aqueous species Co(H<sub>3</sub>SiO<sub>4</sub>)<sub>2</sub>(H<sub>2</sub>O)<sub>4</sub>⁺, octahedral, singlet, ligand bound by 2 O, protonated at O ×6; ligand, in any protonation state: silicate | B3LYP-D4/C-PCM with no outer waters | shortest Co–O_lig distance 1.864 angstrom | longest bond length from Co to the ligand's O 1.871 angstrom | d<sub>min</sub>(Co–OH2) 1.931 angstrom | largest Co–O<sub>w</sub> bond distance 1.961 angstrom